DFT results

Q: What does r2SCANh give for MgHfN2 (P3m1) (-1.5% biaxial strain in the (11-20) plane, other dimensions held)?
A: The theoretical energy band gap is 3.47 eV.

Task: estimate the GLLB-SC result for GeSiO4 (C2221, orthorhombic) (+1.5% biaxial strain in (010), no Poisson relaxation).
Answer: theoretical energy band gap 7.72 eV

Q: What does PBEsol+SOC give for CuMnO2 (P-1)?
A: The theoretical energy band gap is 0.41 eV.

Task: estimate the MS1 result for Cd3HgTe4 (Pmm2).
Answer: theoretical energy band gap 0.40 eV
Experimentally, Cd0.75Hg0.25Te (alloy, F-43m) has an optical gap of 1.03 eV (film, electrodeposited, annealed at 300 C, optical absorption).